Calculated properties

Task: estimate the LAK on r2SCAN geometries result for a Zn atom (bonded to 4 O; 3.78 Å from the defect) at an O vacancy holding one H (charge -1; as H on metal; the missing O was bonded to 1 In and 2 Ga; nearest metals Ga at 1.6 Å, In at 2.1 Å, Ga at 2.5 Å, Zn at 3.4 Å and In at 3.5 Å) in InGaZnO4 in a low-density amorphous state at 5.53 g/cm³ (remark: such values missed their lab check; a learned potential made the glass; metals trap two of the electrons, and in HSE06 such forms are almost never as stable as charge +1; includes a lasting rearrangement of the glass).
Answer: ⁶⁷Zn quadrupole coupling constant (C_Q) 18.3 MHz